Calculated properties

Calculations on monoclinic ordered PbS0.5Se0.5 [P2/m, no. 10] (+1% biaxial strain parallel to (010)) with PET-MAD-S 1.6 (machine-learned potential) yield a lowest zone-center optical phonon frequency (negative if imaginary) of -31.04 cm⁻¹.